First-principles data

crystal  case  theory  remark  result
V_O with 2 added H near the a-Al$_2$O$_3$/a-InGa$_3$Zn$_2$O$_8$ interface  a-InGa$_3$Zn$_2$O$_8$ side of interface 1, d = 0.3 Å  HSE06  one site in one model; one charge is only metastable; this method missed its lab check  E$_t$ − E$_v$ (+2/+1), a-InGa$_3$Zn$_2$O$_8$ 5.35 eV
an O vacancy with added NH near the interface of amorphous HfO2 on amorphous InGa3Zn2O8  0.2 Å into the amorphous HfO2 from interface 1  r2SCAN  one site in one model; one charge is only metastable; the glass itself may hold the carrier; the passivant doesn't stay bonded at the defect; includes a wider rearrangement of the stack; the same calculation in HSE06 missed its lab check  E$_t$ − E$_v$ (+4/+3), a-InGa$_3$Zn$_2$O$_8$ 1.81 eV; E$_t$ − E$_v$ (+3/+2), a-InGa$_3$Zn$_2$O$_8$ 1.90 eV; E$_t$ − E$_v$ (+2/+1), a-InGa$_3$Zn$_2$O$_8$ 2.20 eV